Crystal  Symmetry  Method  Remark  Energy of mixing from Ba2LuAsO6 and Sr2LuAsO6 in the Fm-3m structure [meV/atom]
BaSrLuAsO₆  F-43m  mBEEF  doubtful: the cell and its end members may not have kept one structure  5.489